{"compound": "monoclinic ZrO2", "system": "Cl_O-N_O complex, charge -1, spin 1/2, on the O site with 4 Zr at a mean 2.21 Å and the O site with 3 Zr at a mean 2.09 Å, about C1 symmetry, nucleus: Zr with 6 O at 2.10 to 2.28 Å and 1 Cl at 2.42 Å, with the most spin", "method": "HSE06", "remark": "hardly checked against measurements for such a metal; much of the isotropic part may be the PAW potential's error; the isotropic part is numerically unsure by about 3 MHz; the orbital term is left out, and may be large; the isotropic part lacks core polarization", "A(⁹¹Zr) principal value (smallest in magnitude) [MHz]": 40.9, "intermediate-magnitude principal value of the ⁹¹Zr hyperfine tensor [MHz]": 61.6, "⁹¹Zr principal hyperfine coupling constant of largest magnitude [MHz]": 82.2}